DFT results

PBEsol + spin-orbit coupling gives Al₄IrPt₃Sr₂ (P-4m2) a plasma frequency along the a axis of 4.0 eV and a plasma energy along the c axis of 3.1 eV. DFT (r2SCAN) gives Ba₃Nb₂O₉Sr (P-3m1) a mean ε∞ of 4.23. DFT (r2SCAN) gives As₂Cu₉S₁₂Sb (I-42m) (for T = 300 K) an a-axis lattice thermal conductivity of a single 100 nm grain of 2.9 W m⁻¹ K⁻¹, a b-axis lattice thermal conductivity of a single 100 nm grain of 2.9 W m⁻¹ K⁻¹ and a grain-interior phonon thermal conductivity parallel to c at 100 nm grain size of 2.1 W m⁻¹ K⁻¹. r²SCAN and HSE06 predicts that KCuPO4 (Cmce) has a ν of the strongest IR band of 984 cm-1, an integrated IR intensity (strongest peak) of 840 km/mol, a total infrared absorption intensity of 3476 km/mol and a largest ωLO among the polar modes of 1206 cm-1. DFT (r2SCAN) gives AlAuHf (F-43m) (for T = 600 K) a median phonon mean free path for heat conduction of 81 nm, a median group speed of heat-conducting phonon modes of 2.1 km s⁻¹ and a median relaxation time τ of the heat carriers of 34 ps. HSE06 + spin-orbit coupling predicts that BiSbTe₃ (P2/m) has an intrinsic carrier density at 300 K of 7.9e+17 cm⁻³, an intrinsic carrier density at 600 K of 9.2e+18 cm⁻³ and an intrinsic carrier density at 900 K of 2.8e+19 cm⁻³. r²SCAN+rVV10 gives Sb4Te3 (R-3m) (remark: may be too low, without LO-TO splitting) a high-frequency edge of the phonon DOS of 178 cm-1. r²SCAN+rVV10 predicts that Ac₂ClI₂N (Ibam) (for T = 300 K) has an a-axis lattice thermal conductivity of a single 100 nm grain of 0.87 W m⁻¹ K⁻¹, a b-axis lattice thermal conductivity of a single 100 nm grain of 0.55 W m⁻¹ K⁻¹ and a grain-interior phonon thermal conductivity parallel to c at 100 nm grain size of 2.4 W m⁻¹ K⁻¹. r²SCAN + spin-orbit coupling gives positive charge carriers (holes) in CsHO₈P₂Zn₂ (Cmce) (remark: The holes are so heavy that they may hop rather than move in bands, which the calculation assumes) a thermopower at 300 K for a doping level of 1e+18 cm⁻³ of 729 uV/K, a thermopower at 300 K for a doping level of 1e+19 cm⁻³ of 531 uV/K, a thermopower at 300 K for a doping level of 1e+20 cm⁻³ of 335 uV/K and a thermopower at 300 K for a doping level of 1e+21 cm⁻³ of 155 uV/K. DFT (r2SCAN) gives Ru₇Ta (P-6m2) a phonon energy ħω below which 50% of the resistivity ρ(77 K) arises of 19 meV. DFT (r2SCAN) gives O₆RbSV (P2₁2₁2₁) (remark: signs depend on the cell's orientation) a clamped-ion electro-optic coefficient r63 of 0.24 pm/V, a clamped-ion electro-optic coefficient r41 of 0.28 pm/V and a clamped-ion electro-optic coefficient r52 of 0.23 pm/V. DFT (r2SCAN) gives SSe₄Zn₅ (P3m1) (remark: signs depend on the cell's orientation) a clamped-ion electro-optic coefficient r33 of 2.26 pm/V, a clamped-ion electro-optic coefficient r13 of -0.87 pm/V, a clamped-ion electro-optic coefficient r51 of -0.86 pm/V and a clamped-ion electro-optic coefficient r22 of 0.07 pm/V.